PBE run on chalcopyrite CuInS2 (space group I-42d), Ni substituting for Cu, 1 in 8 finished: net spin moment of the cell = 1.074 μB, largest spin moment on one atom = 0.723 μB
HSE06 run on ordered Ga0.5Al0.5P (space group P3m1, no. 156), O_P center (next to 3 Al and 1 Ga), 1 in 18 (remark: doubtful) finished: net spin moment of the cell = 1 μB
PBEsol run on Cu2CaO2 (space group I4_1/amd, no. 141), N_O center, 25% N finished: net spin moment of the cell = 0.989 μB, largest spin moment on one atom = 0.274 μB
PBE+D3(BJ) run on Bi2Sb2S3Te3, Cl substituting for S (next to 3 Sb) in a sheet, 1 in 6 (remark: doubtful) finished: net spin moment of the cell = 0.000 μB, largest spin moment on one atom = 0.000 μB